Calculated properties

AlF3, sheet
functional: DFT (PBE)
highest zone-centre vibration of the computed cell: 721.5 cm⁻¹

orthorhombic ordered In0.5Ga0.5Te in I222
functional: MACE-MPA-0 (machine-learned potential)
highest zone-centre vibration of the computed cell: 195.1 cm⁻¹

ordered GaTe0.5Se0.5, ultrathin sheet
functional: DFT (PBE)
highest zone-centre vibration of the computed cell: 278.3 cm⁻¹

tetragonal CaO12Pb2Sr3Ti2 in P-4
functional: MACE-MPA-0 (machine-learned potential)
highest zone-centre vibration of the computed cell: 711.6 cm⁻¹

monoclinic GeN8Si3Zr2 in Pm
functional: MACE-MPA-0 (machine-learned potential)
highest zone-centre vibration of the computed cell: 757.9 cm⁻¹

orthorhombic ordered Sn0.75Si0.25 in Imm2
functional: GFN1-xTB (tight binding)
highest zone-centre vibration of the computed cell: 356.2 cm⁻¹
energy of mixing from Si and Sn in the P63/mmc structure: 48.20 meV/atom

Ge4O2SeTe in Pm
functional: rVV10
highest zone-centre vibration of the computed cell: 517.4 cm⁻¹

cubic ordered Al0.25Ga0.75P in P-43m
functional: DFT (PBEsol)
highest zone-centre vibration of the computed cell: 428.2 cm⁻¹
energy of mixing from AlP and GaP in the F-43m structure: 1.985 meV/atom

hexagonal Cl6CsMg2Rb in P-6m2
functional: DFT (PBE)
highest zone-centre vibration of the computed cell: 364.4 cm⁻¹
energy of mixing from CsMgCl3 and RbMgCl3 in the P63/mmc structure: 1.470 meV/atom
hole mass (harmonic mean over directions): 2.086 m_e
shear modulus (Hill average): 4.05 GPa
Young's modulus (Hill average): 11.09 GPa

orthorhombic GeSc4SnTe8 in C222
functional: PET-MAD-S 1.6 (machine-learned potential)
highest zone-centre vibration of the computed cell: 241.6 cm⁻¹

tetragonal ordered Si2.5Ge0.5N4 in I-4
functional: DFT (PBE)
highest zone-centre vibration of the computed cell: 921.1 cm⁻¹
energy of mixing from Si3N4 and Ge3N4 in the I-43d structure: 4.697 meV/atom

monoclinic LaLuO8Ta2 in P2
functional: MACE-MPA-0 (machine-learned potential)
highest zone-centre vibration of the computed cell: 772.1 cm⁻¹
energy of mixing from LuTaO4 and LaTaO4 in the P2/c structure: 26.92 meV/atom

monoclinic Cd4S2SeTe in Pm
functional: DFT (r2SCAN)
highest zone-centre vibration of the computed cell: 272.1 cm⁻¹
energy of mixing from Cd4S3Te and Cd4Se3Te in the Pmm2 structure: 0.351 meV/atom

zincblende germanium carbide
functional: MACE-MPA-0 (machine-learned potential)
highest zone-centre vibration of the computed cell: 666.4 cm⁻¹
energy of mixing from Ge and C in the Fd-3m structure: 361.8 meV/atom

Si3Ge5 in P-43m
functional: SevenNet-l3i5 (machine-learned potential)
highest zone-centre vibration of the computed cell: 343.4 cm⁻¹
energy of mixing from Si and Ge in the Fd-3m structure: 9.610 meV/atom

monoclinic BaBiCl8La in C2
functional: PET-OMat-S (machine-learned potential)
highest zone-centre vibration of the computed cell: 239.9 cm⁻¹

cubic Ca4I4Si in P-43m
functional: PET-OMAD-S (machine-learned potential)
highest zone-centre vibration of the computed cell: 233.2 cm⁻¹

LuAuSn in F-43m
functional: r2SCAN+rVV10
highest zone-centre vibration of the computed cell: 162.8 cm⁻¹

cubic ordered InSb0.25As0.75 in P-43m
functional: MACE-MPA-0 (machine-learned potential)
highest zone-centre vibration of the computed cell: 198.0 cm⁻¹
energy of mixing from InSb and InAs in the F-43m structure: 14.25 meV/atom

rhombohedral O3ScY in R3c
functional: DFT-LDA
highest zone-centre vibration of the computed cell: 660.4 cm⁻¹

TiC2O6 in C222
functional: DFT (PBEsol)
highest zone-centre vibration of the computed cell: 1228 cm⁻¹
hole mass (harmonic mean over directions): 1.967 m_e

monoclinic N2SSiTi in Cm
functional: DFT (PBE)
highest zone-centre vibration of the computed cell: 920.1 cm⁻¹
hole mass (harmonic mean over directions): 1.191 m_e

tetragonal ordered CdSe0.5S0.5 in P-4m2
functional: Stillinger-Weber (force field)
highest zone-centre vibration of the computed cell: 368.1 cm⁻¹
energy of mixing from CdSe and CdS in the F-43m structure: 5.056 meV/atom

orthorhombic bismuth sulphide
functional: DFT (PBEsol)
highest zone-centre vibration of the computed cell: 288.9 cm⁻¹

chalcopyrite lithium aluminum ditelluride
functional: DFT (PBEsol)
highest zone-centre vibration of the computed cell: 336.0 cm⁻¹

SrMgAlTaO6 in F-43m
functional: DFT (PBE)
highest zone-centre vibration of the computed cell: 879.9 cm⁻¹

rhombohedral BST 50/50 in R3m
functional: DFT (r2SCAN)
highest zone-centre vibration of the computed cell: 805.0 cm⁻¹

monoclinic magnesium metagermanate in C2/m
functional: MACE-MPA-0 (machine-learned potential)
highest zone-centre vibration of the computed cell: 768.6 cm⁻¹

gallium(III) antimonide
functional: PET-OMAD-S (machine-learned potential)
highest zone-centre vibration of the computed cell: 214.3 cm⁻¹

rhombohedral AlAsGaP in R3m
functional: DFT (PBE)
highest zone-centre vibration of the computed cell: 434.3 cm⁻¹

rhombohedral BiAlO3 in R3c
functional: SevenNet-l3i5+D3(BJ) (machine-learned potential)
highest zone-centre vibration of the computed cell: 735.8 cm⁻¹

orthorhombic AsMgPSi in I212121
functional: DFT-LDA
remark: doubtful
highest zone-centre vibration of the computed cell: 473.2 cm⁻¹